Computed values

formula; case; theory; remark; result
otherwise clean Si(001)-2×1, with one Ge atom just under the site; "reaction PH2* → PH* + H* (decomposition of an adsorbed fragment; the group's H moves to a surface Si atom that is two bonds from its site, and its P atom bonds to a surface Si atom that is bonded to its site) at the two atoms of one dimer (Si-PH2 and Si-H), 2.36 nm² cell"; transition-state theory on RPBE//r2SCAN+rVV10; "r2SCAN+rVV10 missed its lab check on barriers; a bare dimer is flat rather than buckled in some state"; "log10(k/s⁻¹) at 400 °C 5.9; log10(k/s⁻¹) at 600 °C 7.4; log10(k/s⁻¹) at 800 °C 8.4; log10(k/s⁻¹) at 1000 °C 9.1"
Si(111) with one H bonded to every outermost Si atom; etch step (*Si)GeF3 + HF(g) + H2O(g) → *SiH + GeF4(g) + H2O(g) (HF breaking the last Ge-Si back bond, with H2O as the proton's relay), surface unit cell of 1.15 nm²; transition-state theory on rev-vdW-DF2//r2SCAN+rVV10; r2SCAN+rVV10 missed its lab check on barriers; "log10 of the unimolecular rate constant in s⁻¹ at 25 °C, adsorbed state to transition state -19.1; log10 of the unimolecular rate constant in s⁻¹ at 250 °C, adsorbed state to transition state -6.2; log10 of the unimolecular rate constant in s⁻¹ at 600 °C, adsorbed state to transition state 0.7"